Calculated properties

r2SCAN gives N$_{2}$W (No. 187) (remark: without LO-TO splitting) a top zone-centre optical mode of 1083 cm⁻¹.
PBEsol predicts that RuCo2NiSi8 (Pmmm) has a N(E) within ~0.4 eV of E$_{F}$ of 0.350 states/eV per atom.
MACE-MPA-0 (machine-learned potential) predicts that CoCuLa$_{2}$Sb$_{4}$ (No. 115) (+0.75% biaxial strain in the (001) plane) has a strain energy per atom of 1.013 meV per atom and an average of the two in-plane principal stresses (tension taken as positive) of 0.862 GPa.
GW (G0W0 from PBE) predicts that STeW (No. 186) has a computed smallest direct gap of 1.851 eV.